Calculated properties

When the gas-phase ligand exchange via proton transfer TaF<sub>5</sub> + HN(CH<sub>3</sub>)<sub>2</sub> → Ta(N(CH<sub>3</sub>)<sub>2</sub>)F<sub>4</sub> + HF is calculated with ωB97X-D3(BJ), the Δ<sub>r</sub>S(298 K, 1 bar) is -10.2 J/(mol K) and the ΣZPE(products) − ΣZPE(reactants) is -8.6 kJ mol⁻¹.